Calculated properties

B1 LiCl, (110) surface, 5.4 Å film; r2SCAN; calculated bandgap energy 5.32 eV [measured: bulk LiCl (Fm-3m): band gap 9.5 eV (approximate, exciton absorption not clearly separated, optical absorption)]
Ge₂BiSbSe₅ [Cm, monoclinic]; LDA; volume per atom 25.5 Å³/atom
MoO₃-II; r2SCAN+rVV10; effective mass of electrons 1.07 m0
hexagonal CdSe, (101̄0) surface, 3.8 Å film; PET-MAD-S 1.6 (machine-learned potential); E_surf 0.29 J/m²